Q: What does r2SCAN+SOC give for tetragonal LaOs2Hg2C [#123]?
A: The DOS within ~0.2 eV of E_F is 0.563 states/eV per atom.

Task: estimate the WC result for trigonal TaNbVN3 [#156].
Answer: DOS within ~0.2 eV of E_F 0.131 states/eV per atom